Computed values

Crystal	System	Theory	Remark	Ga 1s XPS binding energy shift (initial-state approximation) referenced to the mean of all Ga sites in the defect-free film [eV]	Initial-state Ga 1s core-level binding energy shift relative to the same atom in the defect-free structure [eV]
amorphous-phase InGaZnO₄	Ga atom (bonded to 4 O; 3.55 Å from the defect) at interstitial H (charge -1; as H on metal; nearest metals Zn at 1.7 Å, In at 1.9 Å, Zn at 2.4 Å, In at 3.1 Å and Ga at 3.5 Å)	DFT (r2SCAN)	not checked against measurements; a learned potential made the glass; usually not the lowest form at this charge; without the cell's charged background, about 0.2 eV higher per unit of positive charge; with the core hole its sign may differ	0.02	-0.15